Simulation summary

When SiGe (space group R-3m) is calculated with DFT-PBEsol, the electron effective mass is 0.21 electron masses.